## α-cristobalite SiO2(101) with 4.9 single silanols per nm², band of the O-H stretch of OH bonded to Si (3 modes per cell) at the reacting site after the step Hf-O-H* + ZrCl4 → Hf-O-ZrCl3* + HCl (earlier: HfCl4 binds at O-H and loses Cl as HCl, then H2O replaces the grafted group's Cl with OH, releasing HCl (three times)), 1.6 nm² cell
r2SCAN+rVV10 results
remark: not checked against measurements; the product may have lower forms
surface-normal component of the infrared intensity per cell: 30 km/mol